Computed values

According to r2SCAN+rVV10, 1T-TaSe2 (space group P-3m1) has a near-Fermi-level density of states (DOS, window half-width ≈ 0.2 eV) of 0.459 states/eV per atom and a ⟨vF⟩ of 5.863 10⁵ m/s.
At the PW91 level, delta-TiN (+1% uniaxial strain parallel to [001]) shows a near-Fermi-level density of states (DOS, window half-width ≈ 0.2 eV) of 0.433 states/eV per atom, a ⟨vF⟩ of 6.878 10⁵ m/s, a total energy per atom referenced to zero strain of 1.464 meV/atom and a uniaxial stress σ (positive in tension) of 4.958 GPa.